Calculated properties

Formula	System	Theory	Remark	Harmonic wavenumber of the band's lowest mode [cm-1]	Harmonic wavenumber of the band's highest mode [cm-1]
Si(100)-(2×1), with one H on each dimer atom	band of the umbrella of CH3 bonded to Si (3 modes per cell) at the reacting site after the step Si-H* + SiMe3(NMe2) → Si-SiMe3* + HNMe2, 1.2 nm² cell	r2SCAN+rVV10	the product may have lower forms	1253	1266